First-principles data

Sc₃SiSe₂ (C2/c), (110) surface plane, terminated by half a layer of Se over Sc by r²SCAN → WF 3.3 eV